DFT results

[strained cells' levels (r2SCAN, without spin-orbit coupling)] Ag2HgSiTe4 in I-4, temperature: 600, bands: hse06, carriers: electrons, doping: 19: electrons' deformation potential = 5.7 eV
[DFT-r2SCAN] F2Mo3O7 in Ama2: shear modulus = 88 GPa, Young's modulus = 227 GPa
[DFT-r2SCAN] MgN3Nb2 in P-31m: bulk modulus = 265 GPa
[DFT-HSE06] CuGe2O5 in Pmma: theoretical band gap = 4.28 eV
[r2SCAN+rVV10] B4CoGd2Ir in Pmn21: net moment = 0.00 μB per atom
[DFT-r2SCAN] Hf(CN2)2 in C2/c: electronic permittivity by r2SCAN = 4.22
[r2SCAN+rVV10] Br5GaSn2 in I4/mcm, (001)-oriented surface, differently terminated (remark: may be polar): surface energy = 0.33 J/m²
[HSE06 with spin-orbit coupling] nevskite (bismuth monoselenide) in P-3m1: band gap by HSE06 with spin-orbit coupling = 0.00 eV, topological band gap by HSE06 = 0.00 eV
[DFT-r2SCAN] MoN3V2 in P-6m2, (10-10)-oriented surface: surface energy = 2.65 J/m²
[DFT-r2SCAN] CuRbS in P63/mmc, (11-22)-oriented surface, differently terminated (remark: may be polar): surface energy = 0.33 J/m²
[DFT-r2SCAN] Ga6La4O15 in Cm: electronic permittivity = 3.87, lowest optical vibration at Γ = 37 cm⁻¹, highest vibration at Γ, with the longitudinal shift = 769 cm⁻¹, mean frequency of the polar vibrations = 118 cm⁻¹
[DFT-PBEsol] HfNTa in P3m1: density = 14.71 g/cm³, energy above competing phases = 73 meV/atom, states at Fermi level = 0.21 per eV per atom
[Boltzmann equation in r2SCAN] mullite-type Al4Bi2O9, temperature: 300: mean lattice thermal conductivity in r2SCAN at 300 K = 9.05 W/(m K), lattice thermal conductivity in its worst direction at 300 K by the Boltzmann equation in r2SCAN = 8.06 W/(m K), ratio of the best direction's lattice thermal conductivity to the worst's at 300 K by the Boltzmann equation in r2SCAN = 1.25, mean width of the phonons, as a share of their frequency, in r2SCAN at 300 K = 1.2 %, share of the lattice thermal conductivity that is tunnelling between modes at 300 K by the Boltzmann equation in r2SCAN = 5.58 %
[DFT-r2SCAN] vanadium trifluoride oxide in R-3: energy of formation = -2.86 eV per atom
[DD-r2SCANH] BeMg3S4 in P-43m: theoretical band gap = 5.64 eV
[r2SCAN+rVV10] Ba6O in R-3: volume = 49.5 Å³ per atom
[r2SCAN+rVV10] As4SiSr4 in P-43n: density = 4.39 g/cm³, energy above competing phases = -51 meV/atom, cohesive energy = 4.00 eV/atom
[r2SCAN+rVV10, for the best-conducting or the mean polarisation] BaLaO6Sn2 in R32: photon energy at which transitions between bands give an ε2 of 1 for the best-conducting or the mean polarisation = 0.84 eV, energy of the lowest plasmon for the best-conducting or the mean polarisation = 1.70 eV
[Boltzmann transport at a constant relaxation time (r2SCAN's bands fitted to HSE06's, with spin-orbit coupling)] BiS4Tl in Ibca, temperature: 900, bands: hse06, doping: 19: Seebeck coefficient with 10¹⁹ electrons per cm³ at 900 K from the bands alone = -366 μV/K, conductivity mass with 10¹⁹ electrons per cm³ at 900 K = 0.48 mₑ, complexity factor with 10¹⁹ electrons per cm³ at 900 K = 2.2, peak power factor with electrons at 900 K for 10 fs = 26.9 μW/(cm K²), peak power factor with electrons at 900 K for 10 fs along the best axis = 31.6 μW/(cm K²), ratio of the best axis's peak power factor with electrons at 900 K to the worst axis's at that doping = 1.4
[DFT-r2SCAN] AgAs3Cu2O12Pb2 in I41/a: density = 6.82 g/cm³, energy above competing phases = 62 meV/atom, cohesive energy = 4.09 eV/atom
[r2SCAN+rVV10] Ag2HgSe2SiTe2 in C2, (100)-oriented surface: ionization potential = 4.99 eV
[r2SCAN+rVV10] caesium lead fluoride in Ima2, (010)-oriented surface: surface energy = 0.15 J/m²
[DFT-PBEsol] Zr2C in P42/mnm: volume = 16.7 Å³ per atom
[DFT-r2SCAN] Hf3O in R-3c: resistivity at 300 K = 48.0 μΩ cm
[r2SCAN+rVV10] La3Mg2P2Se2 in R-3m: net moment = 0.00 μB per atom
[DFT-r2SCAN] CdZnSbAs in P212121: energy of formation = -0.09 eV per atom
[DFT-PBEsol] NiRhY2 in Fm-3m, (110)-oriented surface, ISPIN = 1: work function = 3.36 eV
[DFT-r2SCAN] Li2Na4O in P-3m1: shear modulus = 7 GPa, Young's modulus = 18 GPa
[r2SCAN+rVV10] CuScSe2 in P-3m1: energy of formation = -1.21 eV per atom
[DFT-r2SCAN] AlLu3Mg2O12Ti2 in I41/acd: bulk modulus = 162 GPa
[r2SCAN, for the best-conducting or the mean polarisation] TaTc in Pm-3m (remark: above a zero of ε1 at 0.89 eV that is too damped to count): energy of the lowest plasmon for the best-conducting or the mean polarisation = 15.76 eV
[r2SCAN+rVV10] mercury(I) molybdate in P2/c (remark: without LO-TO splitting): top optical phonon = 890 cm⁻¹